First-principles data

We ran DFT (PBE) on orthorhombic AlGaCu₂O₄ (Pnnm) and found that its ρ is 5.508 g cm⁻³, its average distance from each atom to its closest neighbor is 1.900 Å, its length of lattice vector a is 5.124 Å, its unit cell dimension b is 11.49 Å, its unit cell dimension c is 2.949 Å and its avg. distance from Ga to its 6 NNs is 2.008 Å.

When tetragonal Nb₂CN (P4/mmm) is calculated with DFT (PBEsol), the ρ is 8.174 g cm⁻³, the average distance from each atom to its closest neighbor is 2.205 Å, the avg. distance from C to its 6 NNs is 2.208 Å and the avg. distance from N to its 6 NNs is 2.208 Å.

When orthorhombic NbTa₂Si₆ (C222) is calculated with DFT (PBE), the ρ is 7.834 g cm⁻³, the average distance from each atom to its closest neighbor is 2.583 Å, the length of lattice vector a is 4.807 Å, the unit cell dimension b is 8.329 Å, the unit cell dimension c is 6.600 Å and the avg. distance from Ta to its 10 NNs is 2.714 Å.

We ran DFT (PBEsol) on tetragonal Co₈FeSe₆S₂ (I4/mmm) and found that its ρ is 7.063 g cm⁻³, its average distance from each atom to its closest neighbor is 2.216 Å, its length of lattice vector a is 7.171 Å, its unit cell dimension c is 9.741 Å, its avg. distance from S to its 4 NNs is 2.180 Å and its avg. distance from Se to its 4 NNs is 2.264 Å.

We ran DFT (PBEsol) on tetragonal RhRu (P4/mmm) and found that its ρ is 12.64 g cm⁻³, its average distance from each atom to its closest neighbor is 2.655 Å, its avg. distance from Ru to its 12 NNs is 2.666 Å and its avg. distance from Rh to its 12 NNs is 2.666 Å.

When ZnCdSn4O6 (Cm) is calculated with DFT (PBE), the ρ is 5.712 g cm⁻³, the average distance from each atom to its closest neighbor is 2.165 Å, the length of lattice vector a is 9.933 Å, the unit cell dimension b is 5.517 Å, the unit cell dimension c is 8.631 Å and the interaxial angle β in the conventional cell is 113.1 degrees.

We ran DFT (PBEsol) on monoclinic zinc metagermanate (ZnGeO₃) (C2/m) and found that its ρ is 5.888 g cm⁻³, its average distance from each atom to its closest neighbor is 1.885 Å, its length of lattice vector a is 11.57 Å, its unit cell dimension b is 2.974 Å, its unit cell dimension c is 6.276 Å and its interaxial angle β in the conventional cell is 103.6 degrees.

We ran DFT (LDA) on orthorhombic VNb₃O₈ (C222) and found that its ρ is 5.763 g cm⁻³, its average distance from each atom to its closest neighbor is 1.949 Å, its length of lattice vector a is 5.556 Å, its unit cell dimension b is 8.542 Å, its unit cell dimension c is 5.557 Å and its avg. distance from Nb to its 6 NNs is 2.011 Å.

When monoclinic Zn₂GaScIn₂O₈ (Pm) is calculated with DFT (PBEsol), the ρ is 5.931 g cm⁻³, the average distance from each atom to its closest neighbor is 1.994 Å, the length of lattice vector a is 5.801 Å, the unit cell dimension b is 3.346 Å, the unit cell dimension c is 8.911 Å and the interaxial angle β in the conventional cell is 102.6 degrees.

We ran DFT (PBE) on Cd4Te3S (P-43m) and found that its ρ is 5.359 g cm⁻³, its average distance from each atom to its closest neighbor is 2.711 Å, its length of lattice vector a is 6.446 Å, its avg. distance from Te to its 4 NNs is 2.850 Å and its avg. distance from S to its 4 NNs is 2.627 Å.

When monoclinic AlGa₃In₂SbAs₅ (Cm) is calculated with DFT (PBEsol), the ρ is 5.238 g cm⁻³, the average distance from each atom to its closest neighbor is 2.507 Å, the length of lattice vector a is 15.47 Å, the unit cell dimension b is 4.140 Å, the unit cell dimension c is 9.917 Å and the interaxial angle β in the conventional cell is 106.1 degrees.

When orthorhombic SnSi₉Ge₂ (Fmm2) is calculated with DFT (r2SCAN), the ρ is 3.140 g cm⁻³, the average distance from each atom to its closest neighbor is 2.381 Å, the length of lattice vector a is 9.518 Å, the unit cell dimension b is 11.80 Å, the unit cell dimension c is 9.732 Å and the avg. distance from Sn to its 4 NNs is 2.577 Å.

When monoclinic Li₄Ge₄TaNb₃O₂₀ (Pm) is calculated with DFT (PBE), the ρ is 4.511 g cm⁻³, the average distance from each atom to its closest neighbor is 1.813 Å, the length of lattice vector a is 7.621 Å, the unit cell dimension b is 6.776 Å, the unit cell dimension c is 7.827 Å and the interaxial angle β in the conventional cell is 90.01 degrees.

We ran DFT (PBEsol) on monoclinic cadmium metasilicate (CdSiO₃) (Cm) and found that its ρ is 5.673 g cm⁻³, its average distance from each atom to its closest neighbor is 1.799 Å, its length of lattice vector a is 15.07 Å, its unit cell dimension b is 2.870 Å, its unit cell dimension c is 5.123 Å and its interaxial angle β in the conventional cell is 94.88 degrees. Experiment gives CdSiO3 (orthorhombic) a density of 4.93 g/cm³ (298 K).

When H4Pb2CuO4Br2 (P4mm) is calculated with DFT (PBEsol), the ρ is 5.877 g cm⁻³, the average distance from each atom to its closest neighbor is 1.529 Å, the length of lattice vector a is 5.891 Å, the unit cell dimension c is 5.746 Å and the mean nearest-neighbor distance dNN(Br) is 2.542 Å.

We ran DFT (PBEsol) on orthorhombic NbTaSc₂O₈ (Immm) and found that its ρ is 5.764 g cm⁻³, its average distance from each atom to its closest neighbor is 1.992 Å, its length of lattice vector a is 6.223 Å, its unit cell dimension b is 6.653 Å, its unit cell dimension c is 6.843 Å and its avg. distance from Ta to its 6 NNs is 1.994 Å.

When monoclinic LiNa₂N₃C₃O₃ (Cm) is calculated with DFT (PBE), the ρ is 1.778 g cm⁻³, the average distance from each atom to its closest neighbor is 1.490 Å, the length of lattice vector a is 6.193 Å, the unit cell dimension b is 10.76 Å, the unit cell dimension c is 5.420 Å and the interaxial angle β in the conventional cell is 112.2 degrees.

We ran DFT (PBE) on ZnCdIn4O8 (F-43m) and found that its ρ is 6.525 g cm⁻³, its average distance from each atom to its closest neighbor is 2.158 Å, its length of lattice vector a is 9.201 Å, its avg. distance from Cd to its 4 NNs is 2.198 Å and its avg. distance from Zn to its 4 NNs is 2.099 Å.

When monoclinic SnGeSi₆O₁₆ (C2) is calculated with DFT (r2SCAN), the ρ is 2.857 g cm⁻³, the average distance from each atom to its closest neighbor is 1.633 Å, the length of lattice vector a is 15.78 Å, the unit cell dimension b is 7.110 Å, the unit cell dimension c is 7.139 Å and the interaxial angle β in the conventional cell is 116.7 degrees.

We ran DFT (PBE) on cubic ordered AlSb₀.₇₅As₀.₂₅ (P4̄3m) and found that its ρ is 3.996 g cm⁻³, its average distance from each atom to its closest neighbor is 2.594 Å, its length of lattice vector a is 6.107 Å, its avg. distance from Sb to its 4 NNs is 2.680 Å and its avg. distance from As to its 4 NNs is 2.542 Å.

When rhombohedral Ga₃TiO₆ (R3) is calculated with DFT (PBEsol), the ρ is 5.850 g cm⁻³, the average distance from each atom to its closest neighbor is 1.942 Å, the length of lattice vector a is 5.057 Å, the unit cell dimension c is 13.58 Å and the avg. distance from Ga to its 6 NNs is 2.022 Å.

When Na4Zn3HgAs4 (I-42m) is calculated with DFT (r2SCAN), the ρ is 5.178 g cm⁻³, the average distance from each atom to its closest neighbor is 2.738 Å, the length of lattice vector a is 5.961 Å, the unit cell dimension c is 14.23 Å, the avg. distance from Zn to its 4 NNs is 2.610 Å and the avg. distance from Hg to its 4 NNs is 2.743 Å.

When tetragonal BiMgSbO₆ (P4₂nm) is calculated with DFT (r2SCAN), the ρ is 6.960 g cm⁻³, the average distance from each atom to its closest neighbor is 2.011 Å, the length of lattice vector a is 4.757 Å, the unit cell dimension c is 9.510 Å, the avg. distance from Bi to its 6 NNs is 2.104 Å and the avg. distance from Sb to its 6 NNs is 1.992 Å.

When Al2In2AsSb3 (Amm2) is calculated with DFT (PBEsol), the ρ is 4.994 g cm⁻³, the average distance from each atom to its closest neighbor is 2.627 Å, the length of lattice vector a is 4.412 Å, the unit cell dimension b is 8.774 Å, the unit cell dimension c is 12.43 Å and the avg. distance from Al to its 4 NNs is 2.632 Å.

We ran DFT (PBEsol) on monoclinic Co₃PtPd₂O₆ (C2/m) and found that its ρ is 9.349 g cm⁻³, its average distance from each atom to its closest neighbor is 1.909 Å, its length of lattice vector a is 4.870 Å, its unit cell dimension b is 8.434 Å, its unit cell dimension c is 6.107 Å and its interaxial angle β in the conventional cell is 105.4 degrees.

We ran DFT (PBE) on Au3CuBi2In2Sn (P3m1) and found that its ρ is 10.38 g cm⁻³, its average distance from each atom to its closest neighbor is 2.800 Å, its length of lattice vector a is 4.618 Å, its unit cell dimension c is 12.31 Å, its avg. distance from Bi to its 10 NNs is 3.312 Å and its avg. distance from Cu to its 10 NNs is 3.067 Å.

We ran DFT (PBEsol) on cubic ordered Al₀.₂₅In₀.₇₅ (Pm3̄m) and found that its ρ is 6.540 g cm⁻³, its average distance from each atom to its closest neighbor is 3.219 Å, its length of lattice vector a is 4.552 Å, its avg. distance from Al to its 12 NNs is 3.219 Å and its avg. distance from In to its 12 NNs is 3.219 Å.

We ran DFT (PBEsol) on LaSn4 (Cmcm) and found that its ρ is 7.576 g cm⁻³, its average distance from each atom to its closest neighbor is 3.150 Å, its length of lattice vector a is 4.652 Å, its unit cell dimension b is 17.06 Å, its unit cell dimension c is 6.781 Å and its avg. distance from La to its 13 NNs is 3.440 Å.

When tetragonal SiGe₂N₄ (I4̄2d) is calculated with DFT (PBEsol), the ρ is 5.080 g cm⁻³, the average distance from each atom to its closest neighbor is 1.773 Å, the length of lattice vector a is 6.734 Å, the unit cell dimension c is 6.613 Å, the avg. distance from Si to its 4 NNs is 1.743 Å and the avg. distance from Ge to its 4 NNs is 1.850 Å.

When triclinic Al₅Ga₃Sb₇As (P1) is calculated with DFT (r2SCAN), the ρ is 4.635 g cm⁻³, the average distance from each atom to its closest neighbor is 2.609 Å, the length of lattice vector a is 7.477 Å, the unit cell dimension b is 8.637 Å, the unit cell dimension c is 8.637 Å and the avg. distance from Sb to its 4 NNs is 2.663 Å.

When rhombohedral Co₂LiNaCs₄F₁₂ (R3m) is calculated with DFT (PBEsol), the ρ is 4.656 g cm⁻³, the average distance from each atom to its closest neighbor is 2.184 Å, the length of lattice vector a is 6.155 Å, the unit cell dimension c is 29.59 Å, the avg. distance from Na to its 6 NNs is 2.289 Å and the avg. distance from Li to its 6 NNs is 2.155 Å.

When cubic ordered PbTe₀.₂₅Se₀.₇₅ (Pm3̄m) is calculated with DFT (PBEsol), the ρ is 8.316 g cm⁻³, the average distance from each atom to its closest neighbor is 3.100 Å, the length of lattice vector a is 6.199 Å, the avg. distance from Se to its 6 NNs is 3.100 Å and the avg. distance from Te to its 6 NNs is 3.100 Å.